Computed values

## Ti3Ir2Pt (space group P4/mmm), (001) biaxial strain, ε = -1.2%
DFT (PBEsol) results
min. optical phonon freq. at Γ (imag. as negative): 67.18 cm^-1